Computed values

gas-phase dissociative ionization e⁻ + Zr(GeH3)(NMe2)3 → Zr(GeH3)(NMe2)2 + NMe2⁺ (rearranged) + 2 e⁻
functional: PBE0-D3(BJ)//ωB97X-D3(BJ)
remark: not checked against measurements
thermochemical threshold energy at 0 K: 9.77 eV

GaP (F-43m) with C on 1.56% of the P sites (3.9×10²⁰ cm⁻³), periodic array of neutral dopants, at the undoped r2SCAN lattice, no spin-orbit coupling
functional: TASK on r2SCAN geometries
remark: the same calculation in HSE06 missed its lab check
optical effective mass (undoped host with as many holes in rigid bands): 0.423 m_e
unscreened plasma energy (undoped host with as many holes in rigid bands): 1.12 eV

Ru at the coincidence interface of Rh(111) with N-terminated wurtzite AlN(000-1), one solute atom per 0.75 nm², matched at 4:3 surface cells, rotated by 30°, AlN strained by -0.1% and -0.1%
functional: RPBE
remark: the same calculation in r2SCAN missed its lab check; an idealized interface, with no sites tried inside the AlN; includes a transfer of charge that parted faces wouldn't have
Rice-Wang change in the work of separation per solute atom (negative if embrittling) (solute on the AlN fracture surface): 0.31 eV

Si–O bond cleavage in Si(OSiH3)2(OH)-OH (SiO2 cluster model) by HF with H3PO4 in aqueous solution, 3 extra explicit H2O, [preassociated etchant] = 1 M, associative mechanism
functional: LC-ωPBE-D3(BJ)/SMD//B3LYP-D4
remark: this method missed its lab check
Gibbs energy barrier at 25 °C (largest rise from the reactants or any minimum reached first): 63.2 kJ/mol
log10 of the Eyring rate per bond in s⁻¹ (25 °C, 1 mol/L of preassociated etchant): 1.7

wurtzite ZnS containing 50 at.% magnesium relative to total cations, fully relaxed, single Zn24Mg24S48 SQS, single domain
functional: HSE06
remark: not checked against measurements
elastic constant C11: 103 GPa
elastic constant C12: 52 GPa
elastic constant C13: 44 GPa
elastic constant C33: 111 GPa
elastic constant C44: 23 GPa

amorphous Ga-Zn-O with Ga:Zn = 1:5, O atom (bonded to 5 Zn at 1.94 to 2.26 Å), pristine structure from quench run 7
functional: HSE06 on r2SCAN geometries
remark: such values missed their lab check; a learned potential made the glass
quadrupole coupling C_Q of ¹⁷O: 2.54 MHz

interfacial La in the Cu(111)/N-TiN(111) coincidence interface (N-terminated TiN), area per solute 0.66 nm², supercell with 4:3 surface cells, rotation angle 30°, in-plane strains in TiN of -2.4% and -2.4%
functional: r²SCAN
remark: not checked against measurements; an idealized interface, with no sites tried inside the TiN; may depend strongly on the coverage; the two sides sheared, so it depends on the coverage
free-surface segregation energy from a substitutional site in bulk Cu (negative if bound) (solute on the Cu fracture surface): -3.28 eV

C11b WSi2 with Ni substituted on Si sites at the (114)[1-10] symmetric tilt grain boundary, solute on the Si site 0.7 Å away from the interface plane, boundary area of 0.82 nm² per solute atom
functional: r²SCAN
remark: not checked against measurements
segregation energy from a substitutional site in bulk WSi2 (negative if bound): -1.21 eV

dissociation of adsorbed CH4 into adsorbed CH3 and H on Rh(100)
functional: rev-vdW-DF2
remark: this method missed its lab check
activation barrier from the adsorbed reactant: 0.47 eV
energy of the transition state relative to the gas-phase reactant: 0.32 eV

gas-phase reaction SiHCl3 + Si(CH3)3(N(CH3)2) → SiCl3N(CH3)2 + SiH(CH3)3
functional: ωB97M-V//ωB97X-D3(BJ)
remark: not checked against measurements
activation enthalpy at 298 K (from separated reactants, singlet path): 98.4 kJ/mol

(V_O + 2H) defect near the interface of HfO2 with the Si(001) substrate, 6.5 Å into amorphous HfO2 from interface 1, the upper Si(001) face against HfO2
functional: HSE06
remark: one site in one model; the passivant doesn't stay bonded at the defect; its depth differs with its charge
net spin moment (charge state +3): 1 μB
largest Hirshfeld spin of one atom, on Hf (charge state +3): 0.26 μB

cubic rocksalt (B1) GaN with zinc and tin substituting 8.33% and 8.33% of the cations, respectively, 0 GPa, Ga40Zn4Sn4N48 quasirandom supercell, single configuration
functional: r2SCAN+rVV10
effective coordination number of N: 5.9
mean bond length of N: 2.123 Å

a-In–Ga–Zn–O with cation ratio In:Ga:Zn = 2:1:1, nearest metal to an H on metal at an O vacancy holding two H (charge 0)
functional: LAK ΔSCF on r2SCAN geometries
remark: not checked against measurements; a learned potential made the glass
core-level Zn 2p binding-energy shift (relative to its element's mean in the defect-free film, mean over 4 sites where that is Zn): 0.36 eV
core-level Zn 2p binding-energy shift (relative to its element's mean in the defect-free film, lowest of 4 sites where that is Zn): 0.20 eV
core-level Zn 2p binding-energy shift (relative to its element's mean in the defect-free film, highest of 4 sites where that is Zn): 0.59 eV
scatter (1σ) of the core-level Zn 2p binding-energy shift (over 4 sites where that is Zn): 0.17 eV

amorphous Si3N4 surface terminated with 4.3 NH2 and 4.3 NH per nm², etch step (*N)3Si(NH2) + HCl(g) → (*N)3SiCl + NH3(g) (HCl replacing NH2), at the silicon atom originally bound to nitrogen at 1.72, 1.75, 1.77 and 1.77 Å, with the 1.72 Å bond being cleaved, 1.16 nm² slab model
functional: RPBE//r2SCAN+rVV10
remark: not checked against measurements; a proton is already shared or passed in the adsorbed state; one patch of a glass that a learned potential made; one site of one small amorphous model; the surface is metastable, as it has a lower form
adsorption energy before reaction (negative if bound): -0.71 eV

the reaction SiH4* → SiH3* + H* on Ru(10-15) precovered with 8.9 O per nm², 1.35 nm² cell
functional: optB88-vdW//rev-vdW-DF2
remark: not checked against measurements; the layer rearranges into a higher form than its reference, and a lower one may exist; it may split as it lands; the search may have missed a lower arrangement of the layer
reaction energy (each species adsorbed separately): -0.67 eV

the reaction MoBr4* → MoBr3* + Br* on Si-terminated tetragonal MoSi2(112) precovered with 6.5 CH3 per nm², 1.24 nm² cell
functional: optB88-vdW//rev-vdW-DF2
remark: the same calculation in rev-vdW-DF2 missed its lab check on clean surfaces' barriers; the layer has a lower arrangement that the search missed; the surface itself rearranges; the layer rearranges into a higher form than its reference, and a lower one may exist; may include a further rebuilding of the surface
energy of the transition state relative to the gas-phase reactant: 0.64 eV

a-In–Ga–Zn–O with cation ratio In:Ga:Zn = 10:1:1, Ga atom (bonded to 4 O; 2.87 Å from the defect) at an O vacancy with one H 2.3 Å away (charge -1; as H on metal; the missing O was bonded to 3 In; the metals nearest to the vacant site are In at 1.5 Å, In at 1.9 Å, In at 2.3 Å, In at 3.1 Å and In at 3.5 Å)
functional: r²SCAN
remark: not checked against measurements; a learned potential made the glass; it may ionize in a larger cell; metals trap two of the electrons, and in HSE06 such forms are almost never as stable as charge +1; without the cell's charged background, about 0.2 eV higher per unit of positive charge; with the core hole its sign may differ
initial-state Ga 1s binding-energy shift (relative to its element's mean in the defect-free film): 0.18 eV
initial-state Ga 1s binding-energy shift (relative to the same atom without the defect): -0.12 eV

zincblende GaP (F-43m), (Si_Ga + Si_Ga) complex, charge +1, C2v symmetry, local vibrational mode: the 2nd highest of 6, shared by the defect's Si and Si
functional: r²SCAN
remark: a nearby empty level may soften the modes too much
isotope shift of the harmonic wavenumber (³⁰Si in place of ²⁸Si at both of the defect's Si): -8.0 cm-1

Pd2Si (P-62m), Fe2P-type structure, in tension along [10-10], other stresses relaxed
functional: r²SCAN
remark: past the first instability in r2SCAN
transverse strain (perpendicular to the load and to [-12-10], at 35% tensile strain): -18.0 %
transverse strain (perpendicular to the load and to [-12-10], at 37.5% tensile strain): -18.3 %
transverse strain (perpendicular to the load and to [-12-10], at 40% tensile strain): -18.6 %
transverse strain (perpendicular to the load and to [-12-10], at 42.5% tensile strain): -18.9 %
transverse strain (perpendicular to the load and to [-12-10], at 45% tensile strain): -19.2 %
transverse strain (perpendicular to the load and to [-12-10], at 47.5% tensile strain): -19.5 %

gaseous RuH2(PF3)4, name: dihydridotetrakis(trifluorophosphine)ruthenium
functional: binary-encounter-Bethe (BEB) theory on G0W0 levels//ωB97X-D3(BJ)
remark: not checked against measurements
total electron-impact ionization cross section at 100 eV: 29.3 Å²
total electron-impact ionization cross section at 200 eV: 26.2 Å²
total electron-impact ionization cross section at 500 eV: 17.0 Å²
total electron-impact ionization cross section at 1000 eV: 10.7 Å²

Y2O3(111) (bixbyite, hydroxylated, bridging OH: 3.1 nm⁻²), surface O atom (bonded to Y, and to Ti of the adsorbate; 0.8 Å above the adsorbate-free surface's top heavy atom) beside the adsorbed product of the step O-H* + TiCl4 → O-TiCl3* + HCl, areal coverage of 0.52 per square nanometer
functional: r2SCAN on r2SCAN+rVV10 geometries
remark: the product may have lower forms
Bader charge of O (ground state): -1.02 e
Bader charge of O (with the core hole, counting its charge): -0.64 e

silicon diffusing along a symmetric Σ3 (111)[1-10] tilt boundary in FCC aluminum
functional: r²SCAN
remark: this method missed its lab check
migration barrier of the pair of substitutional Si and a vacancy on Al sites (along [1-10]): 0.68 eV
migration barrier of the pair of substitutional Si and a vacancy on Al sites (along [11-2]): 0.68 eV
migration barrier of the Si interstitial or interstitialcy (along [1-10]): 0.22 eV
migration barrier of the Si interstitial or interstitialcy (along [11-2]): 0.22 eV

SiH(CH2)(CH3)2 + CH4 abstraction channel of the gas-phase SiH(CH3)3 + CH3 reaction
functional: ωB97X-D3(BJ)
reaction entropy at 298 K and 1 bar: 9.2 J/(mol K)
zero-point contribution to the reaction enthalpy: 3.4 kJ/mol

V_Al near the Al0.5Ga0.5N/GaN(0001) interface, with the Al0.5Ga0.5N pseudomorphic, 6.0 Å into the Al0.5Ga0.5N from interface 2, the N face, (000-1), of GaN against Al0.5Ga0.5N, at a site bonded to 4 N, Fermi level at the VBM of GaN, against fcc Al
functional: HSE06
remark: one site in one model; the defect moves or rebonds away from this site; a hybrid's energy for a metal is a doubtful reference; not checked against measurements
formation energy (charge +2): 8.54 eV